crystal, space group, functional, result
BaAl2O4 (barium aluminum oxide), P6_322, r2SCAN meta-GGA, shortest Al–O bond length 1.74 Å; shortest Ba–O bond length 2.89 Å
SiSeS, Ima2, r2SCAN+rVV10, shortest Si–S bond length 2.14 Å; shortest Si–Se bond length 2.27 Å
Ba2LaAg5Se6, C2/m, r2SCAN+rVV10, shortest Ag–Se bond length 2.53 Å; shortest La–Se bond length 2.99 Å; shortest Ba–Se bond length 3.29 Å
defect chalcopyrite magnesium gallium selenide, -, r2SCAN+rVV10, shortest Ga–Se bond length 2.41 Å; shortest Mg–Se bond length 2.57 Å